Simulation summary

Formula, Symmetry, Case, Theory, Remark, IP [eV]
gadolinium niobate(11-1), C2/c, "O-terminated, with Gd beneath, from the bulk band edges", r²SCAN, -, 5.85
MnAl2Te4(103), I-42m, "Te-terminated, with Al beneath, from the bulk band edges", HSE, -, 6.11
SiSeS(010), Ima2, "Se-terminated, with S beneath, from the bulk band edges", HSE, -, 6.53
MgNi4O8(10-11), R-3m, "O-terminated, with O and MgNi2 beneath, from the bulk band edges", r²SCAN+U, -, 6.78
CaY2O4(311), Fd-3m, "terminated by half a plane of Y, with 3 O beneath, from the bulk band edges", HSE, -, 5.77
ilmenite-type NiMnO3, R-3, "(10-14) surface, ending in O over 2 O, from the bulk band edges", r²SCAN+U, -, 7.33
LaY3O6(001), C2, "YO2-terminated, with YO beneath, from the bulk band edges", r²SCAN, -, 4.96
Ba5Er2Al2ZrO13(0001), P6_3/mmc, "terminated by half a plane of BaO, with Al beneath, from the bulk band edges", r²SCAN, 4f levels left out, 4.53
Cd2Si2AsP3(11-1), C2, "P-terminated, with CdSi beneath, from the bulk band edges", r²SCAN, -, 5.42
MgHg2Te3(110), Cmc2_1, "MgHgTe2-terminated, with MgHgTe2 beneath, from the bulk band edges", r²SCAN+rVV10, -, 5.37
CdZnS2, Cm, "(30-1) surface, ending in S over Cd2Zn2S3, from the bulk band edges", r²SCAN, -, 6.24
EuDyCuS3(001), Pnma, "terminated by half a plane of Eu, with S beneath, from the bulk band edges", r²SCAN, 4f levels left out, 2.36
Ca5Te3O14(110), Cmce, "Ca-terminated, with half a plane of Ca2O2 and O beneath, from the bulk band edges", HSE, -, 6.37
HfTi2Ni4Sb4(110), I-42m, "HfNi2Sb2-terminated, with Ni beneath, from the bulk band edges", r²SCAN, -, 4.67
Ba2InIrO6(001), C2/m, "terminated by half a plane of In, with BaO beneath, from the bulk band edges", HSE, -, 4.65
YBiCu2O2S2(100), P4mm, "BiCuOS-terminated, with YCuOS beneath, from the bulk band edges", r²SCAN, -, 4.58
ordered In0.5Al0.5Sb(112), P-4m2, "InAlSb2-terminated, with InAlSb2 beneath, from the bulk band edges", r²SCAN+rVV10, -, 4.84
CBTS(10-11), P3_121, "terminated by half a plane of Ba, with S beneath, from the bulk band edges", HSE, -, 4.35
C2H7N4NaO2, Pnma, "(010) surface, ending in 2 H over O and H, from the bulk band edges", r²SCAN+rVV10, -, 5.94
BaRh2Si9(001), C2/c, "Si-terminated, with 2 Si beneath, from the bulk band edges", r²SCAN, -, 4.51
K4(H6TeO6)(P4O12)·2H2O(11-1), C2/c, "terminated by H (out of HOP), with O (out of KH2O), O (out of TeO2), KH2 (out of KH2O), 2 O (out of HO3), OP (out of HOP), half a plane of H, H, K (out of KHO) and O beneath, from the bulk band edges", r²SCAN, -, 7.24
lanthanum indate(21-30), P6_3cm, "terminated by half a plane of O, with 0.5 In (out of LaInO), half a plane of O, LaIn0.5O2 (out of LaInO3) and LaInO3 beneath, from the bulk band edges", HSE, -, 6.36
La7GdO12(011), I2_12_12_1, "LaO2-terminated, with O, 2 La, O, LaO2 and La4O6 beneath, from the bulk band edges", r²SCAN, -, 4.47
C4H6MnO6(010), P2_12_12_1, "H-terminated, with HO, O, H (out of C2H), half a plane of H, 2 C (out of C2H) and O beneath, from the bulk band edges", r²SCAN+U+rVV10, -, 6.39
δ-GeS2, I41/acd, "(101) surface, ending in S over Ge, S, S, GeS and S, from the bulk band edges", HSE, -, 6.18
CrPSe3, P21/m, "(001) surface, ending in PSe over 2 Se, from the bulk band edges", HSE, -, 5.31
titanyl sulfate(001), C2/c, "O-terminated, with 3 O beneath, from the bulk band edges", HSE, -, 10.55
CuSnF6(10-1), P-1, "terminated by half a plane of F, with 2 F, CuSn, 2 F and 2 F beneath, from the bulk band edges", r²SCAN, -, 8.01
HgP2(0001), P6_3/mmc, "Hg-terminated, with P beneath, from the bulk band edges", HSE, -, 4.52
CsCN5, P21/c, "(10-2) surface, ending in half a plane of N over N, from the bulk band edges", r²SCAN, -, 5.47
Cr2(CN2)3, R-3c, "(10-11) surface, ending in N over CN, from the bulk band edges", HSE, -, 7.35
SrCa3IrO6(110), C2, "O-terminated, with 2 Ca, O and Ca beneath, from the bulk band edges", HSE, -, 3.59